DFT results

r²SCAN+D3(BJ) run on Nb5Pd4Au (space group P4/mmm), (110) surface, film 7.9 angstroms in thickness finished: density of states within about 0.2 eV of the Fermi level = 0.941 states/eV per atom
GGA-PBEsol run on Hf3ZnO (space group Cmcm), (110) surface, film 9.6 angstroms in thickness finished: density of states within about 0.2 eV of the Fermi level = 0.896 states/eV per atom
DFT-LDA run on Pd2AuBi, (110) slab, roughly 9 Å in thickness, outermost Au sites occupied by Ag (remark: doubtful) finished: density of states within about 0.2 eV of the Fermi level = 0.450 states/eV per atom
r²SCAN run on RhPdNiAl (space group F-43m), (110) surface, 4.2 Å film (remark: doubtful) finished: work function = 4.7 eV